{"compound": "reaction ZrCp2Cl2* + AlH3* → ZrCp2Cl* + AlH3Cl* on Al-terminated D023-ZrAl3(110)", "method": "rev-vdW-DF2", "remark": "this method puts whole depositions too far uphill", "energy change of the surface reaction, each species adsorbed on its own [eV]": -0.20}
{"compound": "C₂H₅* → C₂H₄* + H* step on the (101) face of Al/Cu-terminated θ-CuAl₂", "method": "RPBE//rev-vdW-DF2", "remark": "not checked against measurements", "energy change of the surface reaction, each species adsorbed on its own [eV]": 0.85}